HSE12s run on Al1 B1 Ga2 N4 (No. 111), neutral Ga-site vacancy, supercell size: 32 atoms (remark: doubtful) finished: calculated energy of the lowest unoccupied state relative to the highest occupied state = 1.046 eV
HSE06 run on (101)-oriented Pt1 Y5 Zn4 surface (No. 123), 6.9 Å thick film finished: calculated E_gap = 0.00 eV
HSE06 run on Gd1 O2 Rb1 (No. 166), substitutional S impurity at the O site, on 1 of 14 sublattice sites finished: calculated maximum gap around the Fermi energy = 4.430 eV, calculated energy of the lowest unoccupied state relative to the highest occupied state = 4.430 eV, net spin magnetization integrated over the cell = 49 μ_B, largest atomic spin magnetic moment = 6.941 μ_B
r2SCAN+D3(BJ) run on Hf4 Se8 Sn1 Te2 (No. 156), substitutional As impurity at the Te site (site 1 of 2), on 1 of 6 sublattice sites finished: near-Fermi-level density of states (DOS, window half-width ≈ 0.4 eV) = 0.109 states/eV per atom
rMS-RPBEl run on In1 Sr4 Zn1, (110) thin film, slab thickness of about 8 Å finished: calculated E_gap = 0.00 eV
HSEsol run on (11-20)-oriented Cu4 P2 Sc1 surface (No. 166), 3.9 Å thick film (remark: doubtful: it includes the strain energy of another functional's geometry) finished: surface energy σ = 1.20 J/m^2
r2SCAN run on (101)-oriented ordered Hf₀.₅Ti₁.₅Mn surface (No. 123), 8.6 Å thick film (remark: doubtful) finished: surface energy σ = 1.62 J/m^2
HSEsol run on (11-20)-oriented Ge3 S2 Se2 Sn1 surface (No. 160), 3.9 Å thick film finished: calculated E_gap = 1.61 eV
PBEsol run on Pt1 Si1 Y1 (No. 62), substitutional Hf impurity at the Y site, on 1 of 8 sublattice sites finished: near-Fermi-level density of states (DOS, window half-width ≈ 0.4 eV) = 0.401 states/eV per atom
r2SCAN+D3(BJ) run on H4MnSOCl2 (C2) finished: calculated E_gap = 2.93 eV
PBEsol run on (110)-oriented Co3 Pt5 surface (No. 123), 7.6 Å thick film finished: work function φ = 5.34 eV
HSE06@PBE run on (010)-oriented As2 Ga3 In1 P2 surface (No. 8), 8.0 Å thick film finished: E_vac − E_CBM = 3.73 eV
HSE06 run on Fe4 Mn3 (No. 146), substitutional Ni impurity at the Fe site (site 2 of 2), on 1 of 20 sublattice sites finished: near-Fermi-level density of states (DOS, window half-width ≈ 0.4 eV) = 0.367 states/eV per atom, spin polarization ratio near the Fermi energy = -26.02 %, net spin magnetization integrated over the cell = 119.3 μ_B, largest atomic spin magnetic moment = 4.115 μ_B
SOGGA run on Hf5RhSb2 (I4/mcm), (101) surface, 12.2 Å film finished: calculated E_gap = 0.00 eV
PBEsol run on B3 C1 Ga4 Zr8 (No. 166) finished: near-Fermi-level density of states (DOS, window half-width ≈ 0.4 eV) = 0.532 states/eV per atom, highest Gamma-point phonon wavenumber of the calculated cell = 601.5 cm-1, mixing energy relative to Zr₂GaC and Zr₂GaB in the R-3m structure = 1.930 meV per atom
optB86b-vdW run on Ag1 Ni2 Si1, (110) thin film, around 8 Å in thickness, indices relative to the ordered structure's axes, outermost Ag exchanged for Au finished: near-Fermi-level density of states (DOS, window half-width ≈ 0.2 eV) = 0.498 states/eV per atom